First-principles data

- S (P3221, no. 154): r2SCAN and r2SCAN+rVV10 static dielectric constant 5.5 [experimental value: S (Fddd): static permittivity 4 (low frequency)]
- Mn2CoGa (Imm2, no. 44): r2SCAN mean phonon frequency (Mn) 201 cm-1, mean phonon frequency (Co) 191 cm-1, mean phonon frequency (Ga) 171 cm-1